Crystal & Space group & System & Theory & Remark & Result \\
\hline
hafnium carbide (Hf$_8$C$_5$) & #166 & - & PBEsol & - & volume per atom 14.9 Å^3/atom \\
WMo2S6 & - & neutral Mo-on-W antisite in a sheet, 36-atom cell & PBEsol & - & theoretical largest energy gap near the Fermi level 1.740 eV; theoretical energy of the lowest unoccupied state relative to the highest occupied state 1.740 eV \\
Na2Au3 & - & (100) film, about 7 Å thick & PBEsol & doubtful & D(E) averaged from about 0.2 eV below to about 0.2 eV above E$_F$ 0.380 states/eV per atom \\
Au$_2$AgSn intermetallic & #187 & - & LDA & without LO-TO splitting & ω$_{max}$(Γ) 180 cm-1 \\